{"formula": "ScPb2TaO6", "sg": "P4/mmm", "case": "started as P4/mmm", "xc": "DFT (r2SCAN)", "remark": "doubtful", "electron effective mass m* [m₀]": 0.47}
{"formula": "Ga3Sc2Sb5", "sg": "Imm2, #44", "case": "lattice parameters set to Ga3Al2Sb5 values", "xc": "vdW-DF-C09", "electron effective mass m* [m₀]": 0.50}
{"formula": "ordered GeSe0.75S0.25", "sg": "Pc, #7", "xc": "DFT (r2SCAN)", "electron effective mass m* [m₀]": 0.24}
{"formula": "ordered WSe0.25S1.75", "sg": "Cm, #8", "case": "ε_biax = -2.4% in the (100) plane", "xc": "DFT (PBE)", "remark": "doubtful", "electron effective mass m* [m₀]": 0.43}
{"formula": "Hf3ZrS4Se4", "sg": "P3m1", "case": "+0.8% biaxial strain in the (0001) plane", "xc": "PBE+D3(BJ)", "electron effective mass m* [m₀]": 0.54}
{"formula": "ordered Ga0.5Al0.5P", "sg": "R3m, #160", "case": "uniaxially strained by -3% along [1-100]", "xc": "DFT (PBE)", "electron effective mass m* [m₀]": 0.31}
{"formula": "Cs2Cd2Br3F3", "sg": "R-3m, #166", "xc": "DFT (PBEsol)", "electron effective mass m* [m₀]": 0.22}
{"formula": "HgZn3S3Se", "sg": "P3m1, #156", "case": "uniaxially strained by +1% along [1-100]", "xc": "optB88-vdW", "electron effective mass m* [m₀]": 0.12}
{"formula": "In5AlN6", "sg": "P31m, #157", "xc": "DFT (PBEsol)", "remark": "doubtful: the gap is so narrow that the bands may be inverted", "electron effective mass m* [m₀]": 0.04}
{"formula": "Al2NP", "sg": "P-6m2, #187", "xc": "r²SCAN+D3(BJ)", "electron effective mass m* [m₀]": 0.16}
{"formula": "Ge6SSe3Te2", "sg": "Pm", "xc": "mBJ", "remark": "doubtful", "electron effective mass m* [m₀]": 0.26}
{"formula": "ordered AgCl0.6I0.4", "sg": "Immm, #71", "xc": "DFT (PBE)", "electron effective mass m* [m₀]": 0.21}
{"formula": "GaAl3N2P2", "sg": "Pm, #6", "xc": "DFT (PBE)", "electron effective mass m* [m₀]": 0.23}
{"formula": "Cd3BeSe3Te", "sg": "P3m1, #156", "xc": "DFT (PBE)", "electron effective mass m* [m₀]": 0.10}
{"formula": "CdNiO2", "sg": "R-3m, #166", "xc": "LDA (VWN)+U", "electron effective mass m* [m₀]": 0.18}
{"formula": "Pb5SSe2Te2", "sg": "R3m, #160", "case": "ε_biax = +2.4% in the (0001) plane", "xc": "DFT (PBEsol)", "remark": "doubtful: the gap is so narrow that the bands may be inverted", "electron effective mass m* [m₀]": 0.12}
{"formula": "lanthanum lutetium oxide (LaLuO3)", "sg": "P-3m1, #164", "xc": "AM05", "electron effective mass m* [m₀]": 1.68}
{"formula": "ZnN4H8Br2", "sg": "C2/m, #12", "case": "ε_biax = +1% in the (001) plane", "xc": "DFT (PBEsol)", "electron effective mass m* [m₀]": 0.57}
{"formula": "In4GaP5", "sg": "Imm2", "xc": "LAK", "electron effective mass m* [m₀]": 0.12}
{"formula": "Ga4AlAs5", "sg": "Imm2", "case": "-1.5% uniaxial strain along [100]", "xc": "PBE+D3", "electron effective mass m* [m₀]": 0.04}
{"formula": "Ba2InNbO6", "sg": "Amm2", "xc": "revPBE", "electron effective mass m* [m₀]": 2.44}
{"formula": "AlGa2As3", "sg": "I-4m2, #119", "case": "lattice parameters set to AlGa2P3 values", "xc": "DFT (PBEsol)", "remark": "doubtful", "electron effective mass m* [m₀]": 0.31}
{"formula": "Al2InGaS6", "sg": "R3", "xc": "DFT (PBE)", "electron effective mass m* [m₀]": 0.14}
{"formula": "anticotunnite lithium sulfide", "xc": "vdW-DF-C09", "electron effective mass m* [m₀]": 0.80}
{"formula": "TiSiN2O", "sg": "Cc, #9", "xc": "DFT (r2SCAN)", "electron effective mass m* [m₀]": 6.11}
{"formula": "SnGeS3Se", "sg": "P1", "case": "+1.5% biaxial strain in the (001) plane", "xc": "DFT-LDA", "electron effective mass m* [m₀]": 0.26}
{"formula": "4H-silicon carbide", "xc": "TPSS", "electron effective mass m* [m₀]": 0.35, "measured": "electron mass 0.36 m_e (4H, conductivity)"}
{"formula": "SnSSe", "case": "freestanding sheet", "xc": "DFT (PBE)", "electron effective mass m* [m₀]": 0.35}
{"formula": "AgSbHf2O6", "sg": "R3, #146", "xc": "optB88-vdW", "remark": "doubtful: it relaxed to a cell whose proportions differ from the given one's by over 8%", "electron effective mass m* [m₀]": 0.75}
{"formula": "spinel tin nitride", "sg": "Fd-3m, #227", "xc": "DFT (PBEsol)", "electron effective mass m* [m₀]": 0.09}
{"formula": "ordered Zn0.5Hg0.5S", "sg": "R3m, #160", "xc": "DFT (PBE)", "electron effective mass m* [m₀]": 0.06}
{"formula": "Y3In2GaN6", "sg": "P4mm, #99", "xc": "BLYP", "electron effective mass m* [m₀]": 0.10}